Calculated properties

orthorhombic CsTiOSe in Pmm2 | LDA | density of states within about 0.2 eV of the Fermi energy 0.631 states/eV per atom | Fermi-surface average of vF 1.991 10⁵ m/s | spin polarisation near the Fermi level 48.33 % | maximum local spin moment 0.720 μB
HfW2N3 in P-3m1, on the lattice of HfNb2N3 | LDA | density of states within about 0.2 eV of the Fermi energy 0.413 states/eV per atom
δ-tantalum nitride in Fm-3m | r2SCAN (remark: doubtful) | density of states within about 0.2 eV of the Fermi energy 0.363 states/eV per atom
hexagonal AlGaNAs in P-6m2 | vdW-DF-cx (remark: doubtful) | density of states within about 0.2 eV of the Fermi energy 0.043 states/eV per atom
tetragonal WAl3 in I4/mmm | LDA | density of states within about 0.2 eV of the Fermi energy 0.672 states/eV per atom
MnP-type nickel monosilicide in Pnma, (001) plane strained biaxially by +1.2% | PBEsol | density of states within about 0.2 eV of the Fermi energy 0.255 states/eV per atom | energy relative to the unstrained structure 3.113 meV/atom | avg. in-plane stress (+ = tension) 3.484 GPa
V2MoReS8, sheet, +4.5% uniaxial strain in its plane, at right angles to a shortest lattice vector | PBE | density of states within about 0.2 eV of the Fermi energy 0.328 states/eV per atom | energy relative to the unstrained structure 18.00 meV/atom | uniaxial membrane stress (negative in compression) 4.505 N/m
orthorhombic CePtSi2 in Cmcm | PBE (remark: doubtful) | density of states within about 0.2 eV of the Fermi energy 1.448 states/eV per atom
orthorhombic HNiO2 in Cmcm | PBEsol | density of states within about 0.2 eV of the Fermi energy 0.366 states/eV per atom
L12 Fe3Ni, (111) plane strained biaxially by -1.2% | PBEsol | density of states within about 0.2 eV of the Fermi energy 1.473 states/eV per atom | spin polarisation near the Fermi level 24.47 % | maximum local spin moment 1.729 μB | avg. in-plane stress (+ = tension) -5.126 GPa
hexagonal ReNBr in P-6m2 | r2SCAN | density of states within about 0.2 eV of the Fermi energy 0.644 states/eV per atom
RuCoNi in P3m1 | PBEsol | density of states within about 0.2 eV of the Fermi energy 1.436 states/eV per atom | Fermi-surface average of vF 2.987 10⁵ m/s | spin polarisation near the Fermi level -19.95 % | maximum local spin moment 1.325 μB
orthorhombic PdNiGe2 in Pmn2_1, -1.2% uniaxial deformation along [010] | PBE | density of states within about 0.2 eV of the Fermi energy 0.308 states/eV per atom
tetragonal FeCoPt in I4mm | LDA | density of states within about 0.2 eV of the Fermi energy 1.274 states/eV per atom | Fermi-surface average of vF 2.770 10⁵ m/s | spin polarisation near the Fermi level -42.91 % | maximum local spin moment 2.609 μB
rhombohedral IrV3O6 in R3m | PBE (remark: doubtful) | density of states within about 0.2 eV of the Fermi energy 0.556 states/eV per atom
orthorhombic PbVCSn in Pmm2 | LAK | density of states within about 0.2 eV of the Fermi energy 0.485 states/eV per atom | Fermi-surface average of vF 3.316 10⁵ m/s
antifluorite Mg2Sn in Fm-3m | revPBE | density of states within about 0.2 eV of the Fermi energy 0.077 states/eV per atom
trigonal HfZrTiTe6 in P3m1, (0001) plane strained biaxially by +1.5% | PBE+D3(BJ) | density of states within about 0.2 eV of the Fermi energy 0.379 states/eV per atom | energy relative to the unstrained structure 3.199 meV/atom | avg. in-plane stress (+ = tension) 1.246 GPa
cubic Li2CuAs in Fm-3m, at the lattice parameters of Li2CuSb | vdW-DF-cx | density of states within about 0.2 eV of the Fermi energy 0.327 states/eV per atom | Fermi-surface average of vF 5.200 10⁵ m/s | C11 11.93 GPa | C12 36.26 GPa | C44 43.91 GPa
monoclinic Ag2AuSn in Pm, at the lattice parameters of Ag2CuSn | PBEsol | density of states within about 0.2 eV of the Fermi energy 0.273 states/eV per atom
tetragonal CdHgO2 in P4/mmm, (001) plane strained biaxially by +0.8% | PBE+D3(BJ) | density of states within about 0.2 eV of the Fermi energy 0.163 states/eV per atom | Fermi-surface average of vF 3.655 10⁵ m/s
NaMoS3 in Pm-3m, at 6 GPa | PBE | density of states within about 0.2 eV of the Fermi energy 0.536 states/eV per atom
rhombohedral Mn2Se3 in R-3 | PBEsol | density of states within about 0.2 eV of the Fermi energy 0.628 states/eV per atom | maximum local spin moment 2.521 μB
tetragonal Pb2ZrNbO6 in P4mm | LDA | density of states within about 0.2 eV of the Fermi energy 0.281 states/eV per atom